First-principles data

| Compound | Symmetry | System | Functional | Remark | Result |
|---|---|---|---|---|---|
| low-density amorphous InGaZnO4 (4.75 g/cm³) | - | O atom (bonded to 2 In and 2 Zn; 3.93 Å from the defect) at interstitial H (charge +1; as a hydroxyl; nearest metals Zn at 2.5 Å, Ga at 2.6 Å, Zn at 2.6 Å, In at 2.6 Å and In at 2.8 Å) | DFT (r2SCAN) | not checked against measurements; a learned potential made the glass; without the cell's charged background, about 0.2 eV higher per unit of positive charge; with the core hole its sign may differ | initial-state oxygen 1s core-electron binding energy minus its mean value in the film without defects 0.07 eV; O 1s binding energy shift without final-state effects, relative to the same atom in the absence of the defect 0.18 eV |
| alpha-Al2O3 | R-3c | C on Al's site next to a vacancy of O, charge 0, spin 1/2, about C1 symmetry, nucleus: Al with 5 O at 1.85 to 2.00 Å and 1 C at 2.23 Å, 2.23 Å from the atom with the most spin | PBEsol on HSE06 geometries | this charge is never the stable one | spin density integrated over the atom's Voronoi cell 0.044 electrons |
| clean TiN(100) | - | reaction ZnEt2 → ZnEt* + Et* (ZnEt2 = diethylzinc), 1.16 nm² cell | optB88-vdW//r2SCAN+rVV10 | r2SCAN+rVV10 missed its lab check on barriers | E_TS − E_IS, with the adsorbed state as initial state (IS) 1.20 eV; ΔE‡ relative to the separated reactants 0.16 eV |
| CoCl2 (10-14) with one CoCl2 unit added | - | reaction Co* + 2 Cl* + 2 CH4(g) → Co(CH3)2(g) + 2 HCl(g) at the added Co atom (originally bonded to 4 Cl), 1.49 nm² cell | RPBE//r2SCAN+rVV10 | r2SCAN+rVV10 missed its lab check on which materials etch; its electronic state is in doubt | overall energy of reaction per atom etched 4.17 eV |
| 12-formula-unit anatase TiO2 cell containing 2 B_Ti and 1 oxygen vacancy (V_O) | - | lowest arrangement found, stress-free, space group P1, the ideal anatase cell's axes a ≤ b | PBEsol on r2SCAN+rVV10 geometries | not checked against measurements | mean O Born charge Z* parallel to a -2.87 e; bb component of the Born effective charge tensor averaged over O sites -2.81 e; avg. O Born effective charge (BEC, cc component) -2.56 e |
| the gas-phase reaction MgI → Mg + I | - | - | a collision-limit estimate on CCSD(T)//PBE0-D3(BJ) | not checked against measurements | log10 k_∞ (s⁻¹), upper bound, 200 °C -5.7; log10 k_∞ (s⁻¹), upper bound, 300 °C -2.3; log10 k_∞ (s⁻¹), upper bound, 400 °C 0.1 |
| 4H-carborundum | - | H_i diffusion, path: the lowest for long-range travel within one plane, charge +1 | hybrid DFT (HSE06) | a rival form or path lies close; not checked against measurements | lowest principal value of the elastic dipole difference, saddle point minus orientation-averaged ground state (positive = expansive) -6.2 eV; ΔP_2 (ΔP_1 ≤ ΔP_2 ≤ ΔP_3), principal values of the saddle-point elastic dipole minus the orientation-averaged ground-state dipole, positive = expansive 0.4 eV; max. principal value of the migration dipole tensor, transition state minus orientational average of the ground state (> 0 for expansion) 2.4 eV |
| the gas-phase dissociative electron attachment e⁻ + AlH2(nBu) → AlH(nBu)⁻ + H | - | - | CCSD(T)//ωB97X-D3(BJ) | not checked against measurements | minimum energy thermochemically required for the reaction at 0 K 2.57 eV |
| one Cu atom on free-standing pristine monolayer InSe | - | - | HSE06+rVV10 on r2SCAN+rVV10 geometries | the same calculation in r2SCAN+rVV10 missed its lab check | binding energy at the most stable site, relative to the free atom (positive = bound) 1.62 eV |
| hydroxylated monoclinic HfO2(-111), with 2.3 terminal OH and 2.3 bridging OH per nm² | - | surface Hf atom (bonded to 6 O, and to Ru of the adsorbate; 1.9 Å below the adsorbate-free surface's top heavy atom) beside the adsorbed product of the step O-H* + Ru(EtCp)2 → O-Ru(EtCp)* + EtCpH, coverage 0.76 per nm² | r2SCAN ΔSCF on r2SCAN+rVV10 geometries | its lab check passed, but had no case like this; the product may have lower forms; less sure for a transition metal in a compound | binding energy offset of the hafnium 4f7/2 photoemission peak from the substrate's own peak -0.35 eV; initial-state term of ΔE_B(Hf 4f7/2) relative to the substrate line -0.24 eV; final-state (screening) contribution to the Hf 4f7/2 binding energy shift from the substrate line -0.11 eV |
| otherwise H-covered Si(001)-2×1, with its top layer of Ge | - | reaction PHC(CH3)3* → PH2* + CH2C(CH3)2(g) (β-hydride elimination; the group's β H atom goes to the P atom that bore the alkyl) at the two atoms of one dimer (Ge-PHC(CH3)3 and Ge-H), 2.36 nm² cell | RPBE//r2SCAN+rVV10 | not checked against measurements | E_rxn to fully separated products 0.18 eV; pre-desorption reaction energy (to adsorbed products) 0.28 eV; desorption energy of the volatile product -0.10 eV |
| clean Cu(111) | - | reaction HfCp(NMe2)3 → C11H22HfN3* + H* (by C-H scission; HfCp(NMe2)3 = (cyclopentadienyl)tris(dimethylamido)hafnium) at a full inhibitor layer of 2,2,6,6-tetramethyl-3,5-heptanedione (enol) (bound by Hthd → C11H19O2* + ½ H2; 1.3 per nm²), 1.48 nm² cell, gas at 10 Pa | transition-state theory on rev-vdW-DF2//r2SCAN+rVV10 | not checked against measurements; a product has no bond to the surface, and might desorb; the inhibitors move aside, over an unknown barrier; with estimated vibrations | log10 of the back-reaction rate constant in s⁻¹ at 250 °C 12.3 |
| hydrogen interstitial (H_i) in a-In-Ga-Zn-O with In:Ga:Zn = 1:3:2 | - | 168-atom sample no. 5, Fermi level at the conduction band minimum, against ½H2 | DFT (r2SCAN) | a learned potential made the glass; the activation energy is too high, to judge by measurements | sum of the lowest formation energy and the long-range migration barrier, charge +1 0.40 eV |
| removal of one neutral bromine atom from SbBr2(NH2)⁺ in vacuum to leave SbBr(NH2)⁺ | - | - | ωB97M-V//ωB97X-D3(BJ) | not checked against measurements | energy of dissociation at 0 K 0.84 eV |
| a-In–Ga–Zn–O with cation ratio In:Ga:Zn = 2:3:1 | - | O atom (bonded to 1 In and 2 Ga; 3.56 Å from the defect) at an O vacancy holding one H (charge -1; as H on metal; the missing O was bonded to 1 In and 2 Ga; nearest metals Ga at 2.0 Å, In at 2.1 Å, Ga at 2.2 Å, Ga at 2.6 Å and Ga at 3.4 Å) | LAK on r2SCAN geometries | such values missed their lab check; a learned potential made the glass; it may ionize in a larger cell; metals trap two of the electrons, and in HSE06 such forms are almost never as stable as charge +1 | ¹⁷O quadrupolar coupling constant C_Q 3.07 MHz |
| amorphous SiO2 with 4.1 OH/nm² | - | reaction O-H* + HfCl4 → O-HfCl3* + HCl at a full inhibitor layer of butanoic acid (bound by nPrCOOH + OH* → C4H7O2* + H2O; 3.4 per nm²), less one molecule per cell,, 1.45 nm² cell | optB88-vdW//r2SCAN+rVV10 | not checked against measurements; an unconfirmed saddle; one patch of a glass that a learned potential made; the slab has a lower form | ΔE‡ relative to the separated reactants -1.18 eV; E_TS − E_IS, with the adsorbed state as initial state (IS) 0.60 eV; ΔE_TS = E_TS(with inhibitor) − E_TS(without inhibitor), best site on each surface -0.49 eV |
| NH2N(ads) → NH2(ads) + N(ads) on the Ru(0001) surface | - | - | RPBE//rev-vdW-DF2 | - | E_TS − E_IS, with the adsorbed reactant as initial state 0.48 eV |
| MoO2(acac)(ads) on Mo(110) | - | acac: acetylacetonate | rev-vdW-DF2 | - | shortest Mo_ads–Mo_surf distance 2.53 Å; shortest adsorbate-to-substrate H–Mo bond distance 2.09 Å; shortest adsorbate-to-substrate C–Mo bond distance 2.26 Å; shortest adsorbate-to-substrate O–Mo bond distance 2.08 Å; maximum C–C bond distance in the adsorbate 1.51 Å; length of the longest Mo-O bond within the adsorbed species 2.12 Å |
| dissociation of Ta(CH3CH(CH2)CH3)Br4* into Ta(CH3C(CH2)CH3)Br4* and H* on Al-terminated Al3Ta(110) | - | - | r2SCAN+rVV10//rev-vdW-DF2 | this method puts whole depositions too far uphill | reaction energy for separately adsorbed reactants and products 0.66 eV |
| the gas-phase oxidative addition MoBr4 + H2 → MoH2Br4 | - | - | transition-state theory with Eckart tunneling on CCSD(T)//ωB97X-D3(BJ) | the same calculation in ωB97M-V missed its lab check on rates; part of the path wasn't followed, so the barrier may be higher; needs a change of spin, so may be far slower; may be far slower at low pressure; a path in another spin may be far faster; its basis overbinds saddles with such heavy atoms, so the barrier is probably too low | log10(k_∞/cm³ molecule⁻¹ s⁻¹) at 100 °C on the singlet surface -35.3; log10(k_∞/cm³ molecule⁻¹ s⁻¹) at 200 °C on the singlet surface -30.3; log10(k_∞/cm³ molecule⁻¹ s⁻¹) at 300 °C on the singlet surface -27.1; log10(k_∞/cm³ molecule⁻¹ s⁻¹) at 400 °C on the singlet surface -24.8 |
| Cl-terminated Si(100)-(2×1) (one Cl per dimer atom) | - | etch step (*Si)2(*SiCl)Si• + FNO(g) → (*Si)2(*SiCl)SiF + NO(g) (the dangling bond taking F from FNO), 1.18 nm² cell | HSE06-D3(BJ)//r2SCAN+rVV10 | not checked against measurements | reaction energy from separated reactants to separated products -2.92 eV |
| *SiHF → *SiF + *H on t-MoSi2(112) (tetragonal phase, Si-terminated) | - | - | RPBE//rev-vdW-DF2 | not checked against measurements; the surface itself rearranges | reaction energy for separately adsorbed reactants and products -0.17 eV |
| reaction Ru(Me-amd)2(CO)2(g) + 3 [AlH(CH3)2]2(g) → RuAl6(s) + 2 CH3CHNCH3(g) + CH2NH(g) + HCN(g) + 2 CO(g) + 3 H2(g) + 12 CH3(g) | - | Me-amd: N,N'-dimethylacetamidinate | CCSD(T) with measured sublimation enthalpies and rev-vdW-DF2's formation energy of the solid | - | heat of reaction at 298 K (ΔH) 23.35 eV |
| single nitrogen atom on the (110) face of tungsten | - | - | transition-state theory on PBEsol with r2SCAN+rVV10's prefactor | the same calculation in r2SCAN+rVV10 missed its lab check on barriers | adatom hop rate per path along the easy diffusion direction at 25 °C 1.8 s⁻¹; adatom hop rate per path along the easy diffusion direction at 100 °C 490 s⁻¹; adatom hop rate per path along the easy diffusion direction at 250 °C 300000 s⁻¹; adatom hop rate per path along the easy diffusion direction at 400 °C 1e+07 s⁻¹ |